Computed values

According to ωB97M-V//ωB97X-D3(BJ), gaseous SiHMeCl (name: chlorohydrido(methyl)silicon) has a change in the cation's energy on relaxing from the neutral's geometry of -1.06 eV and a change in the anion's energy on relaxing from the neutral's geometry of -0.74 eV.
According to r2SCAN+rVV10, the reaction [C2H3O2]H* + Ru(EtCp)2 → [C2H3O2]Ru(EtCp)* + EtCpH (Ru(EtCp)2 = bis(ethylcyclopentadienyl)ruthenium) at a full inhibitor layer of acetic acid (bound by AcOH + OH* → C2H3O2* + H2O; 3.9 per nm²) on amorphous Ta2O5 film surface with an areal OH density of 4.7/nm² (lateral cell area: 1.27 nm²) (remark: one patch of a glass that a learned potential made; the reference layer relaxed to a lower form; the slab has a lower form) has a Bader charge of the reacting H atom at the transition state of 0.13 e, a Bader charge of the reacting O atom at the transition state of -1.27 e, a Bader charge of the reacting Ru atom at the transition state of 0.77 e and a Bader charge of the reacting C atom at the transition state of -0.06 e.
According to HSE06 hybrid DFT, a silicon vacancy (VSi) in sinoite (disilicon dinitride oxide) (total magnetization (μB): 0 for q = -2, 1 for q = -3, metastable minimum for q = -2) (remark: a lower electronic state was found; the carrier changes its orbital on the way; one vibration describes it poorly; from an extrapolated curve; such barriers missed their lab check, and real ones can be far lower) has a classical capture barrier from the configuration-coordinate curves (electron capture at charge -2) of 0.09 eV.
At the r2SCAN meta-GGA level, W on Hf's site in HfN (space group Fm-3m) (remark: not checked against measurements) shows a solution energy (against bulk W and bulk Hf) of 3.70 eV.
At the B2GP-PLYP-D3(BJ)//ωB97X-D3(BJ) level, the gas-phase dissociative electron attachment e⁻ + Hdmap → (CH3)2NCH2C(CH3)OH⁻ + H (parent molecule: 1-dimethylamino-2-propanol) (remark: not checked against measurements) shows a thermochemical threshold energy at 0 K of 3.94 eV.
At the r2SCAN meta-GGA level, substitutional Cl at the O site in amorphous In2O3 (charge +1, as a chloride ion, with Cl bonded to In at 2.52 Å, In at 2.73 Å, In at 2.95 Å) (remark: a learned potential made the glass) shows a highest harmonic wavenumber of the defect's atoms, with the host held of 269 cm-1 and a Bader charge of that Cl of -0.68 e.
According to HSE06-D3//r2SCAN+rVV10, SiMe4 adsorbed on fluorinated monoclinic HfO2(001), with 7.6 bridging F per nm² (not dissociated, surface concentration 0.95E14 cm-2) (remark: not checked against measurements; one of several forms of this termination; the surface is metastable, as it has a lower form) has an adsorption energy (negative if bound) of -0.71 eV.
At the HSE06 hybrid DFT level, W on In's site next to a vacancy of Zn in InGaZnO4 (space group P2/m) (Ga and Zn ordered in rows, charge +2, spin 1/2, on the In site with 6 O at a mean 2.19 Å, about C1 symmetry, nucleus: O with 2 Ga at 1.86 to 2.18 Å and 2 Zn at 2.01 to 2.02 Å, 2.55 Å from the atom with the most spin) (remark: not fully relaxed) shows a principal ¹⁷O hyperfine value (smallest in size) of -0.29 MHz, a principal ¹⁷O hyperfine value (middle in size) of -0.49 MHz, a principal ¹⁷O hyperfine value (largest in size) of -44.5 MHz and a core-polarization part of the isotropic ¹⁷O hyperfine coupling of 12.3 MHz.